Computed values

Q: What does r2SCAN and r2SCAN+rVV10 give for NbOI2 (C2)?
A: The ε$_{inf}$ is 6.85, the ionic permittivity is 6.90, the RI is 2.62, the refractive index anisotropy (Δn) is 0.625, the R (below E$_{g}$) is 0.200 and the electronic part of the polarisability (α$_{el}$) is 17.1 Å³ per formula unit.

Task: estimate the r2SCAN and HSE06 result for NaNd$_{2}$OsO$_{6}$ (P2$_{1}$/c).
Answer: ε$_{inf}$ 4.39, ionic permittivity 11.7, RI 2.10, refractive index anisotropy (Δn) 0.059, R (below E$_{g}$) 0.125 and electronic part of the polarisability (α$_{el}$) 16.5 Å³ per formula unit

Q: What does r2SCAN give for SrAg2O2 (I41/amd)?
A: The ε$_{inf}$ is 5.49, the ionic permittivity is 20.4, the RI is 2.34, the refractive index anisotropy (Δn) is 0.077, the R (below E$_{g}$) is 0.161 and the electronic part of the polarisability (α$_{el}$) is 11.9 Å³ per formula unit.

Q: What does r2SCAN give for ZnCr2O7 (P21)?
A: The ε$_{inf}$ is 3.33, the ionic permittivity is 3.29, the RI is 1.82, the refractive index anisotropy (Δn) is 0.202, the R (below E$_{g}$) is 0.085 and the electronic part of the polarisability (α$_{el}$) is 16.7 Å³ per formula unit.

Q: What does r2SCAN give for Mg$_{2}$TaN$_{3}$ (Cmc2$_{1}$)?
A: The ε$_{inf}$ is 4.89, the ionic permittivity is 4.37, the RI is 2.21, the refractive index anisotropy (Δn) is 0.083, the R (below E$_{g}$) is 0.142 and the electronic part of the polarisability (α$_{el}$) is 10.7 Å³ per formula unit.

Q: What does r2SCAN and r2SCAN+rVV10 give for Rb$_{3}$SbS$_{3}$ (P2$_{1}$3)?
A: The ε$_{inf}$ is 3.54, the ionic permittivity is 4.00, the RI is 1.88, the refractive index anisotropy (Δn) is 0.000, the R (below E$_{g}$) is 0.094 and the electronic part of the polarisability (α$_{el}$) is 25.5 Å³ per formula unit.

Q: What does r2SCAN give for Ca$_{2}$(O$_{2}$)F$_{2}$ (C2/m)?
A: The ε$_{inf}$ is 2.58, the ionic permittivity is 5.12, the RI is 1.60, the refractive index anisotropy (Δn) is 0.080, the R (below E$_{g}$) is 0.054 and the electronic part of the polarisability (α$_{el}$) is 6.44 Å³ per formula unit.

Q: What does HSE06 give for Be3Mn4Ge3O12S (P-43n)?
A: The ε$_{inf}$ is 3.12, the RI is 1.77, the refractive index anisotropy (Δn) is 0.000, the R (below E$_{g}$) is 0.077 and the electronic part of the polarisability (α$_{el}$) is 29.9 Å³ per formula unit.